Calculated properties

## B2H6 adsorbed on bare C54-TiSi2(001), coverage 0.64 per nm², intact
RPBE results
remark: the thin slab distorts; the surface is metastable, as it has a lower form; at best metastable, as a reacted form is lower in r2SCAN+rVV10
shortest bond from adsorbate B to surface Ti: 2.46 Å

## BC adsorbed on Al-terminated γ-TiAl(110)
rev-vdW-DF2 results
shortest bond from adsorbate B to surface Ti: 2.15 Å
shortest bond from adsorbate B to surface Al: 2.30 Å
shortest bond from adsorbate C to surface Al: 2.10 Å
shortest bond from adsorbate C to surface Ti: 2.13 Å
B-C bond length within the adsorbate: 1.56 Å